unimolecular decomposition AlOI⁻ → I⁻ + AlO in vacuum by ωB97M-V//ωB97X-D3(BJ) (remark: not checked against measurements) -> dissociation energy at 0 K 1.72 eV
the aqueous equilibrium [GaCl3(H2O)] ⇌ [GaCl3(OH)]⁻ + H⁺ by ωB97M-V/SMD//B3LYP-D4 with no outer waters and a literature proton hydration energy (remark: this method missed its lab check; the method's mean absolute error on like measurements is 4.1 log units) -> acidity constant pK_a at 25 °C -3.9, standard Gibbs free energy of reaction at 25 °C -22.5 kJ/mol
low quartz (silica), substitutional As impurity at the Si site neighboring H in an interstitial position, charge +1, spin 1/2, about C1 symmetry, nucleus: O with 1 Si at 1.66 Å and 1 As at 1.73 Å, 1.73 Å from the atom with the most spin by r²SCAN on HSE06 geometries (remark: this charge is never the stable one; in a test radical the isotropic part was over 25% off the all-electron value) -> ¹⁷O A_iso -69.9 MHz, A_dip(¹⁷O) (A∥ = A_iso + 2A_dip) -38.6 MHz
aqueous-phase [Ta(C7H3NO4)(OH)3(H2O)], pentagonal bipyramidal, singlet, ligand bound by 2 carboxyl O and 1 ring N; ligand, in any protonation state: dipicolinate by ωB97M-V/SMD//B3LYP-D4 with no outer waters -> IAO partial charge of Ta 1.95 e, intrinsic atomic orbital charge on the dipicolinate ligand -1.01 e, IAO charge per coordinated OH group (avg.) -0.39 e, IAO charge on the water ligand 0.22 e, most positive IAO partial charge among the hydrogen atoms 0.448 e
amorphous Si3N4 film surface with NH2 and NH site densities of 4.3 and 4.3 nm⁻², respectively, reaction [C2H3O2]* + Mo(MeCp)(CO)2(NO) → [C2H3O2]Mo(MeCp)(CO)(NO)* + CO (Mo(MeCp)(CO)2(NO) = dicarbonyl(methylcyclopentadienyl)(nitrosyl)molybdenum) at a full inhibitor layer of acetic acid (bound by AcOH + NH2* → C2H3O2* + NH3; 4.3 per nm²), in-plane cell area 1.16 nm² by HSE06-D3(BJ)//r²SCAN+rVV10 (remark: not checked against measurements; an unconfirmed saddle; its edge-sharing tetrahedra may be unusually reactive; one patch of a glass that a learned potential made; the slab has a lower form) -> transition-state energy relative to the separated reactants 1.17 eV, ΔE‡ (from the adsorbed state) 2.04 eV
a-InGaZnO4 obtained at a quenching rate of 270 K ps⁻¹, O atom (neighbours Zn at 1.91 Å (which has 3 O), Zn at 1.93 Å (4 O), Zn at 2.07 Å (4 O), In at 2.24 Å (5 O); 2.7 Å from the defect) at an O vacancy (charge +1; the missing O was bonded to 2 In, 1 Ga and 1 Zn; nearest metals Ga at 1.9 Å, Zn at 2.0 Å, In at 2.2 Å, In at 2.3 Å and Ga at 3.7 Å) by LAK on r²SCAN geometries (remark: a learned potential made the glass; it may ionize in a larger cell; this form is never the stable one in HSE06) -> s-projected atomic spin population (PAW sphere) 0.007 electrons, p-projected spin density integrated over the atomic PAW sphere 0.026 electrons
dissociation of adsorbed RuCl(CO)2 into Ru(CO)2* and Cl* on Al-terminated RuAl(100) by harmonic transition-state theory on RPBE//rev-vdW-DF2 -> log10(k_f/s⁻¹) at 200 °C 11.1, log10(k_f/s⁻¹) at 300 °C 11.4, log10(k_f/s⁻¹) at 400 °C 11.6, log10 of the backward rate constant in site⁻¹ s⁻¹ at 300 °C and unit coverages 6.3
reaction Ru(PhEt)(chd)(g) + 5/2 CH3OH(g) → Ru(s) + 7 C2H4(g) + 5/2 CO(g), PhEt: ethylbenzene, chd: 1,3-cyclohexadiene by ωB97M(2) with measured sublimation enthalpies (remark: the same calculation in ωB97M-V missed its lab check) -> enthalpy of reaction at 298 K 4.79 eV
diamond cubic silicon, In at a substitutional site, energetically preferred configuration in each charge state by DFT-r2SCAN -> relaxation volume in charge state 0 11.8 Å^3, slope of the defect formation energy versus biaxial strain in the (001) plane (tensile positive) for charge state 0 -90 meV/%, strain derivative of the defect formation energy for uniaxial stress along [110] (tensile strain positive), charge state 0, minimum over defect orientations -69 meV/%, dE_f/dε for uniaxial stress ∥ [110] (ε > 0 in tension, q = 0, max. over orientations) -16 meV/%
amorphous phase of In-Ga-Zn-O with 2:1:1 cation stoichiometry, Zn atom (bonded to 4 O; 3.72 Å from the defect) at an O vacancy (charge 0; the missing O was bonded to 3 In and 1 Zn; nearest metals Zn at 1.7 Å, In at 1.8 Å, In at 2.2 Å, In at 2.6 Å and Zn at 3.5 Å) by LAK on r²SCAN geometries (remark: such values missed their lab check; a learned potential made the glass) -> zinc-67 quadrupolar coupling C_Q -6.5 MHz
O-vacancy defect near the interface between GeO2 and Ge(001), distance to interface 2 = 2.5 Å, in a-GeO2, Ge coordination number 2 by HISS (remark: one site in one model; shallow levels aren't counted) -> thermodynamically stable charge state across the entire band gap of Ge 0.00 e
CH3F on an amorphous HfO2 film surface with [OH] = 6.7 nm⁻², not dissociated, surface concentration 0.84E14 cm-2 by r²SCAN+rVV10 (remark: one small patch, and a learned potential made the glass) -> substrate deformation energy E_def,sub 0.09 eV, adsorbate distortion energy 0.01 eV, interaction energy of the strained adsorbate and surface in the distortion/interaction analysis -0.74 eV, ΔE_c,nl on adsorption (nonlocal dispersion term) -0.23 eV, ZPE change on adsorption 0.04 eV, highest harmonic ν̃ of the adsorbate 3152 cm-1